Simulation summary

When Sc2Y2BaLi2Te6 (R-3m) is calculated with r²SCAN, the D_calc is 5.35 g cm⁻³, the ΔE vs. competing phases is 67 meV per atom, the atomisation energy per atom is 4.13 eV atom⁻¹ and the total DOS at the Fermi energy is 0.36 per eV per atom.

We ran r²SCAN+U on CsTlCu2O2 (P-4) and found that its D_calc is 6.12 g cm⁻³ and its ΔE vs. competing phases is 48 meV per atom.

When In2Sb2Te5 (R-3m) is calculated with r²SCAN+rVV10, the D_calc is 5.98 g cm⁻³, the ΔE vs. competing phases is 16 meV per atom and the atomisation energy per atom is 2.87 eV atom⁻¹.

We ran r²SCAN on Al3Cs3OSe4S (P21/c) and found that its D_calc is 3.67 g cm⁻³, its ΔE vs. competing phases is 85 meV per atom and its atomisation energy per atom is 4.00 eV atom⁻¹.

We ran r²SCAN on AlCo3O6 (R3) and found that its D_calc is 5.88 g cm⁻³, its ΔE vs. competing phases is 20 meV per atom and its atomisation energy per atom is 5.26 eV atom⁻¹.

We ran r²SCAN on Hf2TlC (P63/mmc) and found that its D_calc is 13.41 g cm⁻³, its ΔE vs. competing phases is -41 meV per atom, its atomisation energy per atom is 6.33 eV atom⁻¹ and its total DOS at the Fermi energy is 0.23 per eV per atom. In experiments on it, the density is 13.65 g/cm³ (M2AX (211 MAX phase), theoretical density from lattice parameters).

We ran r²SCAN on Li2SiS3 (Cmc21) and found that its D_calc is 1.95 g cm⁻³, its ΔE vs. competing phases is -10 meV per atom and its atomisation energy per atom is 3.98 eV atom⁻¹. As measured, Li2SiS3 (Cmc21) has a density of 1.97 g/cm³ (equilibrium orthorhombic, calculated from lattice parameters).

When Cu7S3Cl4 (P3m1) is calculated with r²SCAN, the D_calc is 4.33 g cm⁻³, the ΔE vs. competing phases is 9 meV per atom, the atomisation energy per atom is 3.43 eV atom⁻¹ and the total DOS at the Fermi energy is 0.65 per eV per atom.